Computed values

formula, functional, remark, result
orthorhombic Ag2BaSnSe4(001)/orthorhombic ZnSiN2(010), r2SCAN+rVV10, -, interfacial work of separation 1.10 J m⁻²; shortest nearest-neighbor distance across the interface 2.15 Å; dipole-induced potential shift at the interface -0.459 eV
tetragonal K2PtCl4(111)/cubic MgSe(100), r2SCAN+rVV10, -, interfacial work of separation 0.255 J m⁻²; shortest nearest-neighbor distance across the interface 2.50 Å; dipole-induced potential shift at the interface -0.465 eV
"tetragonal CsN3(110)/hexagonal MoTe2(0001), lattice match 2", r2SCAN+rVV10, -, interfacial work of separation 0.158 J m⁻²; shortest nearest-neighbor distance across the interface 3.91 Å; dipole-induced potential shift at the interface -0.478 eV
tetragonal CdZnTe2(001) [zincblende (100)]/tetragonal PbTiO3(100), r2SCAN+rVV10, -, interfacial work of separation 0.632 J m⁻²; shortest nearest-neighbor distance across the interface 2.05 Å; dipole-induced potential shift at the interface 1.07 eV
Fm-3m KI(100) on Fd-3m C(100), r2SCAN+rVV10, -, interfacial work of separation 0.363 J m⁻²; shortest nearest-neighbor distance across the interface 3.32 Å; dipole-induced potential shift at the interface -0.622 eV
monoclinic CoGe(001)/orthorhombic BaSiN2(010), r2SCAN+rVV10, this method failed a lab check: work of separation, interfacial work of separation 1.23 J m⁻²
trigonal SnS2(0001)/tetragonal PbF4(001), r2SCAN+rVV10, -, interfacial work of separation 0.219 J m⁻²; shortest nearest-neighbor distance across the interface 2.93 Å; dipole-induced potential shift at the interface -1.79 eV
I4/mmm Na2HgO2(110) on I-42d AgInS2(110), r2SCAN+rVV10, -, interfacial work of separation 0.587 J m⁻²; shortest nearest-neighbor distance across the interface 2.13 Å; dipole-induced potential shift at the interface -1.96 eV